First-principles data

formula  symmetry  system  method  remark  average lattice thermal conductivity at 300 K from the Boltzmann transport equation (HSE06) [W m⁻¹ K⁻¹]  lattice contribution to the thermal conductivity at 300 K, minimized over direction (Boltzmann equation, HSE06 hybrid functional) [W m⁻¹ K⁻¹]  lattice thermal conductivity anisotropy ratio κ_max/κ_min at 300 K (BTE, HSE06)
orthorhombic MnGe3O8  Cmmm, No. 65  temperature: 300  Boltzmann equation in the hybrid HSE06  without scattering by spins  40.68  32.79  1.60